Computed values

| Compound | Space group | System | Functional | Remark | Result | experimental value |
|---|---|---|---|---|---|---|
| TaNbN2 | #164 | +1.5% biaxial strain in the (11-20) plane | r²SCAN+rVV10 | - | theoretical electronic band gap 0.00 eV | - |
| Sc4ZrAg | #123 | +2.4% biaxial strain in the (001) plane | DFT-LDA | - | near-Fermi-level density of states (DOS, window half-width ≈ 0.2 eV) 1.577 states/eV per atom | - |
| MnCr5 | #65 | - | mBEEF | - | volume per atom 10.8 Å³/atom | - |
| cobalt metal | #225 | - | HSE06 hybrid DFT | - | magnetic moment 1.83 μ_B/atom | saturation moment per atom = 1.7 μB (fcc, bulk phase value) |
| La3Rh4Ge4 | #71 | -1.5% biaxial strain in the (001) plane | PET-OMAD-S (machine-learned potential) | - | ΔE vs. the undeformed cell 3.321 meV atom⁻¹; average of the two in-plane principal stresses (tension taken as positive) -1.961 GPa | - |
| Li9BiSb2 | #71 | -1.5% biaxial strain in the (001) plane | DFT (PBEsol) | - | volume per atom 17.0 Å³/atom | - |
| YZrSbO6 | #162 | - | MACE-MPA-0 (machine-learned potential) | - | bulk elastic modulus 113 GPa | - |
| BaSr2Ca3 | #123 | +2% biaxial strain in the (100) plane, other dimensions held | HSE06 hybrid DFT | - | theoretical electronic band gap 0.00 eV | - |
| CrRuP | #62 | at 2.5 GPa | HSE06 hybrid DFT | - | magnetic moment 0.00 μ_B/atom | - |
| Ca2SiTe4 | #74 | Imma order with 46% unlike pairs | r²SCAN-L | doubtful: it includes the strain energy of another functional's geometry | ΔE relative to the Cmmm configuration 164.0 meV atom⁻¹ | - |
| Y4GeBiSe2 | Imma | -2% biaxial strain in the (001) plane | optPBE-vdW | - | near-Fermi-level density of states (DOS, window half-width ≈ 0.4 eV) 0.287 states/eV per atom | - |
| CoFe2Se4 | C2/m | - | optB88-vdW | - | theoretical electronic band gap 0.00 eV | - |
| Cd2CoC10N4O8H14Cl4 | P-1 | - | BEEF-vdW | - | E_form -0.61 eV/atom | - |
| La3Fe2O7 | I4/mmm | - | DFT (PBEsol) | - | magnetic moment 0.43 μ_B/atom | - |
| GeSi5 | #156 | - | GW (G0W0@PBEsol) | - | theoretical direct band gap 1.391 eV | - |
| Co7Ag | #225 | - | DFT (PBEsol) | - | near-Fermi-level density of states (DOS, window half-width ≈ 0.2 eV) 1.215 states/eV per atom; spin polarisation near the Fermi level -77.62 %; isotropic shear modulus μ (Hill approximation) 98.44 GPa; VRH-averaged elastic modulus E 256.8 GPa; elastic stiffness constant C11 291.6 GPa; elastic stiffness constant C12 181.8 GPa | - |
| Sc6SnGeTe4 | #12 | - | r2SCAN meta-GGA | - | volume per atom 24.9 Å³/atom | - |
| Rb2AgF5 | #123 | -0.5% uniaxial strain along [100] | LAK | - | near-Fermi-level density of states (DOS, window half-width ≈ 0.2 eV) 0.627 states/eV per atom | - |
| PdPtMnTe6 | P312 | - | MACE-MPA-0 (machine-learned potential) | - | volume per atom 26.3 Å³/atom | - |
| C18H10F2N2Se4 | #2 | - | r²SCAN+D3(BJ) | - | D_calc 2.479 g cm⁻³; ⟨dNN⟩ 1.261 Å; cell length a 4.355 Å; lattice parameter b 7.536 Å; cell parameter along the c axis 12.91 Å; average distance from the Se site to the atoms in its nearest-neighbour shell 1.900 Å | - |
| C8H8BrNO2 | #4 | +4.5% shear strain between [100] and [010] | r²SCAN+D3(BJ) | doubtful | electron effective mass m* 5.48 m0 | - |
| Al3GaSe6 | Cm | +3% biaxial strain in the (001) plane | HSEsol | - | theoretical electronic band gap 2.97 eV | - |
| C12H8AgN5O3 | #5 | - | r²SCAN+D3(BJ) | doubtful | hole eff. mass (directional harmonic avg.) 4.003 m0 | - |
| Sr3In2O6 | #139 | - | HLE16 | - | electron effective mass m* 0.40 m0 | - |